Computed values

V2Fe (Cmcm) by GGA-PBEsol => ρ 7.417 g/cm3, mean distance to the closest neighbouring atom 2.450 Å, lattice parameter a 2.858 Å, b-axis lattice constant 12.17 Å, c 4.061 Å, V-site bond distance averaged over the first neighbor shell 2.630 Å
IrPt2Fe (Pmmm) by GGA-PBEsol (remark: not the ground state) => ρ 18.89 g/cm3, mean distance to the closest neighbouring atom 2.677 Å, lattice parameter a 2.692 Å, b-axis lattice constant 3.851 Å, c 5.410 Å, ⟨d⟩ from the Fe site to its 12 NNs 2.700 Å